As4 Ga3 In1 (Pmm2) by r2SCAN meta-GGA => lowest optical phonon at the zone centre (negative if imaginary) 58.70 cm⁻¹
Br1 I2 K1 (P63/mmc) by r2SCAN+D3(BJ) (remark: without LO-TO splitting) => highest zone-center phonon 190 cm-1
ThCr2Si2-type SrCo2Si2 (I4/mmm), +1% biaxial strain parallel to (001), zero out-of-plane strain by SOGGA => calculated band gap 0.00 eV
Al1 Ga2 N2 P1 (Imm2), +1.5% biaxial strain parallel to (100), zero out-of-plane strain by WC => energy relative to the unstrained cell 6.631 meV/atom, mean in-plane stress, positive in tension 5.102 GPa